DFT results

Calculations on Pb2ZrTiO6 (space group P4mm) with r²SCAN with the gap of HSE06, with independent particles yield a film's extinction coefficient k at 532 nm of 0.00 and a film's refractive index n at 532 nm of 2.48.